compound & space group & case & functional & remark & result \\
\hline
beta-Si3N4 & P63/m & Si on N's site next to a vacancy of N, on the N site with 3 Si neighbours at a mean 1.74 Å and the N site with 3 Si neighbours at a mean 1.74 Å, net spin 0 μB at charge -2 and 1 μB at charge -3 & hybrid DFT (HSE06) & - & ΔQ (-2/-3) 1.55 amu^½ Å; maximum atomic displacement between charge states -2 and -3 0.14 angstrom \\
monoclinic hafnia & - & tantalum interstitial (Taᵢ), overall spin moment 1 μB when the defect charge is -2, 0 μB when it is -3 & HISS & one charge is never the lowest (negative U) & ΔQ (-2/-3) 5.94 amu^½ Å; maximum atomic displacement between charge states -2 and -3 0.36 angstrom \\
4H-silicon carbide & - & phosphorus-hydrogen pair (P_Si–Hᵢ), quasi-cubic (k) Si site, total magnetic moment 0 μB for q = +2 and 1 μB for q = +1, metastable configuration for q = +1 & HISS & one charge is never the lowest (negative U); it has rearranged away from the named sites; the pair isn't bound at some charges & ΔQ (+2/+1) 3.00 amu^½ Å; maximum atomic displacement between charge states +2 and +1 0.85 angstrom \\
monoclinic zirconium dioxide & #14 & substitutional lithium on the zirconium site (LiZr), overall spin moment 0 μB when the defect charge is -1, 1 μB when it is -2 & DFT (r2SCAN) & one charge is never the lowest (negative U) & ΔQ (-1/-2) 6.42 amu^½ Å; maximum atomic displacement between charge states -1 and -2 1.02 angstrom \\